First-principles data

r2SCAN+rVV10 predicts that Sm6BiO12 (R-3, #148) has a ratio of the two largest principal plasma energies (smaller/larger) of 1, a solar absorptance of a flat surface of 87 %, a visible light transmittance of a film 10 nm thick of 93 %, a −ε′/ε″ (1064 nm) of 0.00, a reflectance (1064 nm) of 9 % and a reflectance contrast between polarisations at 1064 nm of 0 points. r2SCAN meta-GGA gives Re4As5S4 (F-43m) a ratio of the two largest principal plasma energies (smaller/larger) of 1, a solar absorptance of a flat surface of 59 %, a visible light transmittance of a film 10 nm thick of 28 %, a −ε′/ε″ (633 nm) of 0.00, a reflectance (633 nm) of 41 % and a reflectance contrast between polarisations at 633 nm of 0 points. r2SCAN meta-GGA predicts that titanium monosulphide (TiS) (P-6m2, #187) (remark: only rough, in a semimetal) has a ratio of the two largest principal plasma energies (smaller/larger) of 0.93. r2SCAN meta-GGA gives FeRh4Si2 (R-3m, #166) a ratio of the two largest principal plasma energies (smaller/larger) of 1, a solar absorptance of a flat surface of 45 %, a visible light transmittance of a film 10 nm thick of 19 %, a −ε′/ε″ (633 nm) of 0.00, a reflectance (633 nm) of 54 % and a reflectance contrast between polarisations at 633 nm of 4 points. r2SCAN meta-GGA predicts that Ca2RhCu3 (R-3m, #166) has a ratio of the two largest principal plasma energies (smaller/larger) of 0.99, a solar absorptance of a flat surface of 37 %, a visible light transmittance of a film 10 nm thick of 24 %, a −ε′/ε″ (633 nm) of 0.37, a reflectance (633 nm) of 64 % and a reflectance contrast between polarisations at 633 nm of 8 points. r2SCAN meta-GGA gives Mg4Pt2GaGe (P4/mmm, #123) a ratio of the two largest principal plasma energies (smaller/larger) of 1, a solar absorptance of a flat surface of 20 %, a visible light transmittance of a film 10 nm thick of 23 %, a −ε′/ε″ (633 nm) of 1.18, a reflectance (633 nm) of 77 % and a reflectance contrast between polarisations at 633 nm of 0 points. r2SCAN+rVV10 gives TlSn2Se3 (P-3m1, #164) a ratio of the two largest principal plasma energies (smaller/larger) of 0.92, a solar absorptance of a flat surface of 55 %, a visible light transmittance of a film 10 nm thick of 20 %, a −ε′/ε″ (633 nm) of 0.00, a reflectance (633 nm) of 46 % and a reflectance contrast between polarisations at 633 nm of 0 points. r2SCAN meta-GGA predicts that PrNdSb2 (R-3m, #166) has a ratio of the two largest principal plasma energies (smaller/larger) of 1, a solar absorptance of a flat surface of 60 %, a visible light transmittance of a film 10 nm thick of 37 %, a −ε′/ε″ (633 nm) of 0.00, a reflectance (633 nm) of 38 % and a reflectance contrast between polarisations at 633 nm of 0 points. r2SCAN meta-GGA predicts that Fe5AlSi4 (P4/mmm, #123) has a ratio of the two largest principal plasma energies (smaller/larger) of 1, a solar absorptance of a flat surface of 54 %, a visible light transmittance of a film 10 nm thick of 24.5 %, a −ε′/ε″ (555 nm) of 0.00, a reflectance (555 nm) of 48 % and a reflectance contrast between polarisations at 555 nm of 1 points. r2SCAN meta-GGA predicts that Pt5Cu2Sn (P4/mmm, #123) has a ratio of the two largest principal plasma energies (smaller/larger) of 0.82, a solar absorptance of a flat surface of 38 %, a visible light transmittance of a film 10 nm thick of 20 %, a −ε′/ε″ (633 nm) of 0.18, a reflectance (633 nm) of 61 % and a reflectance contrast between polarisations at 633 nm of 2 points. r2SCAN meta-GGA gives CaAl4 (I4/mmm, #139) a ratio of the two largest principal plasma energies (smaller/larger) of 1, a solar absorptance of a flat surface of 39 %, a visible light transmittance of a film 10 nm thick of 12 %, a −ε′/ε″ (633 nm) of 0.00, a reflectance (633 nm) of 60 % and a reflectance contrast between polarisations at 633 nm of 5 points. r2SCAN meta-GGA gives Ca2ZnGa3 (P-6m2, #187) a ratio of the two largest principal plasma energies (smaller/larger) of 0.69, a solar absorptance of a flat surface of 37 %, a visible light transmittance of a film 200 nm thick of 0.00 %, a −ε′/ε″ (555 nm) of 0.38, a reflectance (555 nm) of 68 % and a reflectance contrast between polarisations at 555 nm of 1 points.